Simulation summary

- beta-Si3N4 [P63/m], B on Si's site next to O on N's site, charge -1, spin 1/2, on the N site with 3 Si at a mean 1.74 Å, about C1 symmetry, nucleus: Si with 4 N at 1.72 to 1.76 Å, 3.1 Å from the atom with the most spin: r2SCAN on HSE06 geometries (remark: this charge is never the stable one; the isotropic part lacks core polarization) ²⁹Si isotropic hf coupling (A<sub>xx</sub> + A<sub>yy</sub> + A<sub>zz</sub>)/3 -93.8 MHz, ²⁹Si anisotropic hyperfine parameter b (with A∥ = a + 2b) -4.07 MHz
- the gas-phase dissociative electron attachment e⁻ + SnH(OH)3 → SnH(OH)2 + OH⁻: CCSD(T)//ωB97X-D3(BJ) (remark: not checked against measurements) 0 K thermochemical threshold energy 2.23 eV
- isolated neutral S–K diatomic system, lowest electronic state found, relative to the separate atoms: scalar-relativistic Hartree-Fock (remark: not checked against measurements) interatomic potential energy U(r) at r = 0.45 Å 976.4 eV, interatomic potential energy U(r) at r = 0.5 Å 735.3 eV, interatomic potential energy U(r) at r = 0.6 Å 450.6 eV, interatomic potential energy U(r) at r = 0.7 Å 299.0 eV, interatomic potential energy U(r) at r = 0.8 Å 203.1 eV, interatomic potential energy U(r) at r = 0.9 Å 135.7 eV
- gaseous Nb(NEt2)2⁺, rearranged, cation of: bis(diethylamido)niobium: ωB97M-V//ωB97X-D3(BJ) ground state multiplicity M 3